First-principles data

When a neutral vacancy on the gallium sublattice (V(Ga)) (site 1 of 3) in intermetallic Sr3Ag2Ga7 in C2/m, monoclinic (periodic cell with 36 atoms) is calculated with DFT (PBEsol), the density of states within about 0.4 eV of the Fermi level is 0.420 states/eV per atom.
We ran optB88-vdW on the (010) facet of intermetallic WMo in Cmme, orthorhombic (4.5 Å slab) and found that its density of states within about 0.2 eV of the Fermi level is 1.005 states/eV per atom.
When Ba2LaFe3O9 (barium lanthanum iron oxide) in P-3m1, trigonal is calculated with EV93, the density of states within about 0.4 eV of the Fermi level is 0.317 states/eV per atom, the spin polarisation near the Fermi level is -33.40 % and the largest spin moment on one atom is 3.221 μB.
When the (111) facet of Ca6Sn2O (calcium tin oxide) in Fm-3m, cubic (16.9 Å slab) is calculated with DFT (PBEsol), the work function is 3.33 eV.
We ran DFT-LDA on K substituting for Rb in CsRbAuCl in R3m (1 in 7) and found that its theoretical widest gap near the Fermi level is 2.635 eV and its theoretical gap between filled and empty levels is 2.635 eV.
When NbMo2Se4Te2 in Cm is calculated with vdW-DF (remark: doubtful: it includes the strain energy of another functional's geometry), the formation energy is -0.44 eV/atom.
We ran DFT (PBEsol) on a neutral Rb vacancy in CsRbHgTe in F-43m (32-atom cell, from the pure elements) and found that its formation energy is 2.09 eV.
When the (11-20) surface of LaAuCu2 in R3m (6.4 Å film) is calculated with optPBE-vdW, the density of states within about 0.2 eV of the Fermi level is 0.508 states/eV per atom.
When Sn2HgO2Cl2 in C2/m, monoclinic is calculated with DFT (PBEsol), the mean electronic relative permittivity is 5.776 and the long-wavelength refractive index (mean over directions) is 2.403.
When the (100) surface of Ca2Cu2Ga in C2/c (13.7 Å film) is calculated with r²SCAN+D3(BJ), the density of states within about 0.2 eV of the Fermi level is 0.471 states/eV per atom.
We ran DFT (PBEsol) on the (001) facet of HfVO4 (hafnium vanadium oxide) in P21/c, monoclinic (14.6 Å slab) and found that its density of states within about 0.2 eV of the Fermi level is 0.376 states/eV per atom, its spin polarisation near the Fermi level is 99.99 % and its largest spin moment on one atom is 1.183 μB.
When the (11-20) facet of intermetallic Ag4Cu3Al in R3m, rhombohedral (5.6 Å slab) is calculated with r2SCAN meta-GGA, the work function is 4.19 eV.
We ran rVV10 on intermetallic WPd12In3 in P4/mmm, tetragonal and found that its density of states within about 0.4 eV of the Fermi level is 0.545 states/eV per atom.
We ran N12 on BaMnP2O7 in P-1, triclinic and found that its largest spin moment on one atom is 4.477 μB.
We ran r2SCAN meta-GGA on a neutral vanadium-on-tantalum antisite defect in intermetallic TaVMn in Imma, orthorhombic (periodic cell with 36 atoms) (remark: doubtful) and found that its mean outward shift of the defect site's first shell of neighbours is -0.017 Å and its largest shift of a host atom is 0.034 Å.
We ran rev-vdW-DF2 on TiBr2I in Cmcm, orthorhombic and found that its formation energy is -1.39 eV/atom.